DFT results

Calculations on Ni interstitial at the 30° Shockley partial dislocation in elemental silicon (No. 227) (Burgers vector 1/6⟨112⟩, line along ⟨110⟩, glide plane (111), core structure: glide set, with its core atoms paired along the line, one defect per 15.4 Å of line) with r2SCAN meta-GGA yield a distance between Ni and its closest neighboring atom at the core, charge 0 of 2.28 Å, a Löwdin Q(Ni), core site, charge state 0 of 0.50 e, a lowest-energy site to core center distance (q = 0) of 1.2 Å and an excess Voronoi volume of its most stable site in the clean dislocation core, for charge state 0 of 3.7 %.
With DFT (PBEsol), we obtain for Ni on W's site at the 1/2⟨111⟩ edge dislocation in W (Im-3m) (Burgers vector 1/2⟨111⟩, line along ⟨112⟩, glide plane (110), one defect per 7.7 Å of line) a nearest-neighbor distance of Ni at the dislocation core of 2.43 Å, a Löwdin Q(Ni), core site of 0.46 e, a separation between the most favourable binding site and the centre of the dislocation core of 1.0 Å and an excess Voronoi volume of the lowest-energy site, evaluated in the undecorated dislocation core of -2.8 %.